{"compound": "radium lutetium bismuth oxide (Ra₂LuBiO₆)", "space_group": "Fm-3m, cubic", "method": "DFT-HSE06", "theoretical smallest direct gap [eV]": 3.203}
{"compound": "intermetallic MoMgZn₂", "space_group": "P4/mmm, tetragonal", "method": "DFT-PBEsol", "elastic Debye temperature [K]": 284.2}
{"compound": "Si5GeSn4", "space_group": "I-4m2", "system": "at 4 GPa", "method": "DFT-HSE06", "volume [Å³ per atom]": 25}
{"compound": "In₂Ge₂S₇", "space_group": "C2/m, monoclinic", "method": "DFT-HSE06", "remark": "doubtful: it relaxed to a cell whose proportions differ from the given one's by over 8%", "theoretical band gap [eV]": 1.1}
{"compound": "CaPb2MoO6", "space_group": "C2/m", "method": "DFT-HSE06", "theoretical smallest direct gap [eV]": 2.854}
{"compound": "intermetallic WMoCuAl₉", "space_group": "P312, trigonal", "method": "MACE-MPA-0 (machine-learned potential)", "shear modulus (Hill average) [GPa]": 70.57, "Young's modulus (Hill average) [GPa]": 182.1, "elastic constant C11 [GPa]": 221.4, "elastic constant C12 [GPa]": 106.0, "elastic constant C13 [GPa]": 91.75, "elastic constant C33 [GPa]": 285.9}
{"compound": "RbLi₂SbBr₆", "space_group": "R-3, rhombohedral", "method": "DFT-PBEsol", "remark": "without LO-TO splitting", "top optical phonon [cm⁻¹]": 269}
{"compound": "YbNi4Zn", "space_group": "F-43m", "system": "on the lattice of YbNi4Au", "method": "DFT-HSE06", "largest spin moment on one atom [μB]": 0.591}